First-principles data

When Li3TcO4 in Pmmn is calculated with r²SCAN, the average QTAIM atomic volume of Li is 2.9 Å^3, the average QTAIM atomic volume of Tc is 11.3 Å^3 and the average QTAIM atomic volume of O is 15.2 Å^3.